free-standing ZrO<sub>2</sub> slab (parent phase: polar orthorhombic Pca21, orientation: (100), cation layers: 6), polar axis along c, under -3% biaxial strain, clean surfaces / r2SCAN+rVV10 (remark: not checked against measurements) / effective coordination number in cation layer 1 (counted from the surface, mean of both faces) 4.8 / effective coordination number in cation layer 2 (counted from the surface, mean of both faces) 6.3 / effective coordination number in cation layer 3 (counted from the surface, mean of both faces) 6.6
NH<sub>2</sub>/NH-terminated amorphous Si<sub>3</sub>N<sub>4</sub> (4.3 NH<sub>2</sub>/nm², 4.3 NH/nm²), reaction N-H* + MoCp2H2 → N-MoH2(C5H5)* + CpH (MoCp2H2 = bis(cyclopentadienyl)dihydridomolybdenum) at a full inhibitor layer of acetylacetone (enol) (bound by Hacac + NH2* → C5H7O2* + NH3; 3.4 per nm²), less one molecule per cell,, surface cell area 1.16 nm², p = 10 Pa / transition-state theory on optB88-vdW//r2SCAN+rVV10 (remark: not checked against measurements; a spectator ligand has slipped on or left its metal; its edge-sharing tetrahedra may be unusually reactive; one patch of a glass that a learned potential made; the slab has a lower form; with estimated vibrations) / log10 of the net rate per site in s⁻¹, ignoring competing reactions (150 °C) -27.6 / log10 of the net rate per site in s⁻¹, ignoring competing reactions (250 °C) -22.6 / log10 of the net rate per site in s⁻¹, ignoring competing reactions (350 °C) -19.2
gas-phase reaction Al(CH3CH(CH3)O)(C2H5)2 → Al(CH3CH(CH3)O)(C2H5) + C2H5 / a collision-limit estimate on CCSD(T)//PBE0-D3(BJ) with Lindemann falloff (remark: not checked against measurements) / log10 of an upper bound on the rate constant in s⁻¹ (300 °C, in 100 Pa of N2) -8.9
H-terminated Si(111) (one H per surface Si atom), etch step (*Si)3Si• + HBr(g) → (*Si)3SiBr + H(g) (the dangling bond taking Br from HBr), cell area 1.15 nm² / r2SCAN+rVV10 (remark: its k-points omit Γ, so the gap may be too wide) / theoretical gap of the thin slab with its surface states (before the step) 1.10 eV / theoretical gap of the thin slab with its surface states (at the transition state) 1.39 eV / theoretical gap of the thin slab with its surface states (after the step, with any gaseous product gone) 1.43 eV
an isolated pair of neutral Al and Se atoms, lowest electronic state found, relative to the separate atoms / scalar-relativistic r2SCAN (remark: not checked against measurements) / interaction energy (1.2 Å apart) 33.09 eV / interaction energy (1.3 Å apart) 21.19 eV / interaction energy (1.4 Å apart) 12.66 eV / interaction energy (1.5 Å apart) 6.631 eV / interaction energy (1.6 Å apart) 2.467 eV / interaction energy (1.8 Å apart) -2.093 eV
a-In–Ga–Zn–O with cation ratio In:Ga:Zn = 4:2:3, In atom (bonded to 5 O; 3.63 Å from the defect) at interstitial H (charge +1; as a hydroxyl; nearest metals Zn at 2.4 Å, Zn at 2.5 Å, Zn at 2.6 Å, In at 2.8 Å and In at 3.6 Å) / r²SCAN (remark: not checked against measurements; a learned potential made the glass; includes a lasting rearrangement of the glass; without the cell's charged background, about 0.2 eV higher per unit of positive charge; with the core hole its sign may differ) / initial-state In 1s binding-energy shift (relative to its element's mean in the defect-free film) 0.23 eV / initial-state In 1s binding-energy shift (relative to the same atom without the defect) 0.01 eV
96-degree asymmetric boundary joining the (3 -2 5) and (-4 1 -5) faces of two MnP-type NiSi grains / RPBE (remark: not checked against measurements; a lower structure may exist) / grain boundary energy 0.94 J/m²
reaction CH<sub>2</sub>CHCHCH<sub>2</sub>* + O* → CH<sub>2</sub>CHCCH<sub>2</sub>* + OH* on the Rh(211) surface / harmonic transition-state theory on rev-vdW-DF2 (remark: this method missed its lab check on barriers) / log10 of the forward rate constant in s⁻¹ (200 °C, per site at unit coverages) -4.1 / log10 of the forward rate constant in s⁻¹ (300 °C, per site at unit coverages) -1.3 / log10 of the forward rate constant in s⁻¹ (400 °C, per site at unit coverages) 0.7 / log10 of the backward rate constant in s⁻¹ (300 °C, per site at unit coverages) 1.8
one gold atom adsorbed on the bare (001) face of β-phase Mo<sub>2</sub>N / rev-vdW-DF2 (remark: the same calculation in r2SCAN+rVV10 missed its lab check on barriers) / hopping diffusion barrier in the easiest direction 0.932 eV / hopping diffusion barrier in the second easiest direction 0.985 eV
ionizing collision of an electron with a free WF<sub>4</sub>Cl molecule producing WF<sub>4</sub> + Cl⁺ + 2e / CCSD(T)//ωB97X-D3(BJ) (remark: not checked against measurements) / thermochemical threshold energy at 0 K 16.02 eV
a-TiO<sub>2</sub> with a surface OH coverage of 4.1 per nm², reaction O-H* + Hf(MeCp)2Me2 → O-Hf(MeCp)2Me* + CH4 (Hf(MeCp)2Me2 = dimethylbis(methylcyclopentadienyl)hafnium), surface cell area 1.46 nm² / rev-vdW-DF2//r2SCAN+rVV10 (remark: not checked against measurements; one patch of a glass that a learned potential made) / reaction energy (from the separated reactants to the adsorbed products) -2.94 eV / reaction energy (from the separated reactants to the separated products) -2.69 eV / desorption energy of the gaseous product 0.25 eV
Co(PF<sub>3</sub>)<sub>2</sub>_ad → Co(PF<sub>3</sub>)_ad + PF<sub>3</sub>_ad step on the CoSi<sub>2</sub>(111) slab / non-spin-polarized r2SCAN+rVV10//rev-vdW-DF2 in VASP (remark: the same calculation in rev-vdW-DF2 missed its lab check; these minima needn't be the lowest) / forward barrier from the local minimum just before the transition state 0.881 eV / reverse barrier from the local minimum just after the transition state 0.289 eV